Calculated properties

1. HF-adsorbed a-InGaZnO4 (3.4 HF/nm², initially bare surface), 1.16 nm² cell: r2SCAN+rVV10 (remark: a rebuilt layer, which a real surface needn't reach; from a provisional projection; one patch of a glass that a learned potential made) average Zn-O back-bond ICOHP before surface modification (bonds that stay intact, surface Zn that receives 1 added F) -2.02 eV, final-state average ICOHP of the unbroken back bonds to O of surface Zn atoms having 1 added F neighbors -1.83 eV
2. initially clean m-ZrO2(001) with 2.8 HCl/nm² adsorbed (rearranged structure), 1.07 nm² cell: r2SCAN+rVV10 (remark: a rebuilt layer, which a real surface needn't reach; from a provisional projection) average Zr-O back-bond ICOHP before surface modification (bonds that stay intact, surface Zr that receives 1 added Cl) -4.83 eV, final-state average ICOHP of the unbroken back bonds to O of surface Zr atoms having 1 added Cl neighbors -4.51 eV
3. initially bare monoclinic WO3(001), after replacing 2.8 O per nm² by 2 Br each, 1.08 nm² cell: r2SCAN+rVV10 (remark: from a provisional projection) average W-O back-bond ICOHP before surface modification (bonds that stay intact, surface W that receives 1 added Br) -6.62 eV, final-state average ICOHP of the unbroken back bonds to O of surface W atoms having 1 added Br neighbors -6.83 eV
4. bare TiO2-terminated tetragonal SrTiO3(001) after adsorption of 0.8 HBr per nm², 1.21 nm² cell: r2SCAN+rVV10 (remark: from a provisional projection) average Ti-O back-bond ICOHP before surface modification (bonds that stay intact, surface Ti that receives 1 added Br) -4.84 eV, final-state average ICOHP of the unbroken back bonds to O of surface Ti atoms having 1 added Br neighbors -3.99 eV
5. originally bare rutile-type SnO2(110) slab with 4.7 O nm⁻² removed and 2 F added in place of each, 1.29 nm² cell: r2SCAN+rVV10 (remark: from a provisional projection; sensitive to the slab's thickness) average Sn-O back-bond ICOHP before surface modification (bonds that stay intact, surface Sn that receives 1 added F) -5.00 eV, final-state average ICOHP of the unbroken back bonds to O of surface Sn atoms having 1 added F neighbors -4.39 eV
6. initially bare rutile TiO2(110), after replacing 3.5 O per nm² by S, 1.15 nm² cell: r2SCAN+rVV10 (remark: from a provisional projection; sensitive to the slab's thickness) average Ti-O back-bond ICOHP before surface modification (bonds that stay intact, surface Ti that receives 1 added S) -4.25 eV, final-state average ICOHP of the unbroken back bonds to O of surface Ti atoms having 1 added S neighbors -4.52 eV